Calculations on the gas-phase dissociative electron attachment e⁻ + TiCl(NMe2) → TiCl + NMe2⁻ with ωB97M-V//ωB97X-D3(BJ) (remark: not checked against measurements) yield a thermochemical onset at 0 K of 3.03 eV.
With CCSD(T)//ωB97X-D3(BJ), we obtain for the electron-attachment-induced cleavage of vapor-phase MoF3 into neutral MoF2 and the atomic fluorine anion (remark: not checked against measurements) a thermochemical onset at 0 K of 2.07 eV.
Calculations on the reaction Ni(CO)(N2)(g) + e⁻ → Ni(CO)(g) + N2⁺(g) + 2e⁻ with PBE0-D3(BJ)//ωB97X-D3(BJ) (remark: not checked against measurements) yield a thermochemical onset at 0 K of 16.96 eV.
Calculations on the gas-phase dissociative electron attachment e⁻ + WS2 → WS + S⁻ with ωB97M-V//ωB97X-D3(BJ) (remark: not checked against measurements; a ground state's spin is unsure) yield a thermochemical onset at 0 K of 2.87 eV.
With ωB97M-V//ωB97X-D3(BJ), we obtain for the gas-phase dissociative ionization e⁻ + MoCp2(OMe)2 → MoCp(OMe)2⁺ + Cp + 2 e⁻ (remark: not checked against measurements) a thermochemical onset at 0 K of 7.98 eV.
With PBE0-D3(BJ)//ωB97X-D3(BJ), we obtain for the Cl⁻ + SiH2Cl⁺ ion-pair channel of gas-phase SiH2Cl2 under electron impact (remark: not checked against measurements) a thermochemical onset at 0 K of 9.07 eV.
Calculations on the gas-phase dissociative electron attachment e⁻ + Hf(NMe2)(OH)2 → Hf(OH)2⁻ + NMe2 with PBE0-D3(BJ)//ωB97X-D3(BJ) (remark: not checked against measurements) yield a thermochemical onset at 0 K of 3.59 eV.
With ωB97M-V//ωB97X-D3(BJ), we obtain for the gas-phase DEA channel Sr(O2CH)2 + e⁻ → Sr(O2CH) + O2CH⁻ (remark: not checked against measurements) a thermochemical onset at 0 K of 2.24 eV.
Calculations on the gas-phase dissociative ionization e⁻ + BMe(NH2) → B(NH2) + CH3⁺ + 2 e⁻ with PBE0-D3(BJ)//ωB97X-D3(BJ) (remark: not checked against measurements) yield a thermochemical onset at 0 K of 13.19 eV.
With ωB97M-V//ωB97X-D3(BJ), we obtain for the electron-attachment-induced cleavage of vapor-phase TaH5 into neutral TaH4 and the atomic hydrogen anion (remark: not checked against measurements) a thermochemical onset at 0 K of 1.86 eV.
With ωB97M-V//ωB97X-D3(BJ), we obtain for the reaction Fe(C4H6)(CO)3(g) + e⁻ → Fe(C4H6)(CO)2(g) + CO⁺(g) + 2e⁻ (ligand: butadiene) (remark: not checked against measurements; the double hybrid and the other functionals disagree; a ground state's spin is unsure) a thermochemical onset at 0 K of 15.73 eV.
With B2GP-PLYP-D3(BJ)//ωB97X-D3(BJ), we obtain for the gas-phase dissociative ionization e⁻ + ZrCl3(NEt2) → ZrCl3⁺ + NEt2 + 2 e⁻ (remark: not checked against measurements) a thermochemical onset at 0 K of 11.88 eV.
With PBE0-D3(BJ)//ωB97X-D3(BJ), we obtain for the reaction RhH(PF3)2(g) + e⁻ → RhH(PF3)(g) + PF3⁺(g) + 2e⁻ (remark: not checked against measurements) a thermochemical onset at 0 K of 12.77 eV.
Calculations on the gas-phase dissociative electron attachment e⁻ + Ni(CO)3(PF3) → Ni(CO)3⁻ + PF3 with r²SCAN-D4//ωB97X-D3(BJ) (remark: not checked against measurements) yield a thermochemical onset at 0 K of -0.14 eV.
With PBE0-D3(BJ)//ωB97X-D3(BJ), we obtain for the gas-phase dissociative electron attachment e⁻ + TiCp(OH)3 → Ti(OH)3 + Cp⁻ (remark: not checked against measurements) a thermochemical onset at 0 K of 1.14 eV.
Calculations on the H-loss channel forming CHF2OCH2⁻ in DEA to gaseous CHF2OCH3 (parent molecule: difluoromethyl methyl ether) with ωB97M-V//ωB97X-D3(BJ) (remark: not checked against measurements) yield a thermochemical onset at 0 K of 3.42 eV.
Calculations on the electron-attachment-induced cleavage of vapor-phase InCl2(OH) into neutral InCl(OH) and the atomic chlorine anion with CCSD(T)//ωB97X-D3(BJ) (remark: not checked against measurements) yield a thermochemical onset at 0 K of 0.21 eV.
With ωB97M-V//ωB97X-D3(BJ), we obtain for the gas-phase dissociative ionization e⁻ + SiMe(OEt)3 → SiMe(OEt)2⁺ + OEt + 2 e⁻ (remark: not checked against measurements; a structure keeps a stray imaginary mode) a thermochemical onset at 0 K of 10.88 eV.
With B2GP-PLYP-D3(BJ)//ωB97X-D3(BJ), we obtain for the gas-phase dissociative ionization e⁻ + AlMe(OEt) → AlMe + OEt⁺ (rearranged) + 2 e⁻ (remark: not checked against measurements) a thermochemical onset at 0 K of 9.70 eV.
Calculations on the gas-phase dissociative electron attachment e⁻ + GeH3(iBu) → GeH3⁻ + iBu with ωB97M-V//ωB97X-D3(BJ) (remark: not checked against measurements) yield a thermochemical onset at 0 K of 1.56 eV.
With PBE0-D3(BJ)//ωB97X-D3(BJ), we obtain for the gas-phase dissociative electron attachment e⁻ + HfCp2Br2 → HfCp2Br⁻ + Br (remark: not checked against measurements) a thermochemical onset at 0 K of 3.46 eV.
With ωB97M-V//ωB97X-D3(BJ), we obtain for the AsFCl⁺ + F + 2e⁻ channel in electron ionization of gaseous AsF2Cl (remark: not checked against measurements) a thermochemical onset at 0 K of 13.51 eV.
With B2GP-PLYP-D3(BJ)//ωB97X-D3(BJ), we obtain for the process RuBr(CO)3(g) + e⁻ → Ru(CO)3(g) + Br⁺(g) + 2e⁻ (remark: not checked against measurements) a thermochemical onset at 0 K of 14.47 eV.
With r²SCAN-D4//ωB97X-D3(BJ), we obtain for loss of neutral SiH3 on electron ionization of gas-phase Se(SiH3) to leave Se⁺ and 2 free electrons (remark: not checked against measurements) a thermochemical onset at 0 K of 12.94 eV.